Simulation summary

* rhombohedral Al4C3, under +1.2% shear between [1-100] and [11-20]: mBJ calculated minimum direct energy gap 2.701 eV
* Ru3Pt5 [Cmmm]: PET-OMat-S (machine-learned potential) formation energy from the elements 0.05 eV atom⁻¹
* tetragonal Co4SrBaP8 [P4/mmm], 3 GPa: GGA-PBEsol electronic density of states near the Fermi level (within about 0.4 eV) 0.556 states/eV per atom
* trigonal Al2Cr3NbC2 [P3m1]: HSEsol+SOC atomic volume 11.4 Å3/atom